Calculated properties

## Rh2AgCu3 [P4/mmm]
r2SCAN+rVV10 results
computed band-gap energy: 0.00 eV

## cubic C2N4Si [No. 224]
vdW-DF2 results
computed band-gap energy: 3.68 eV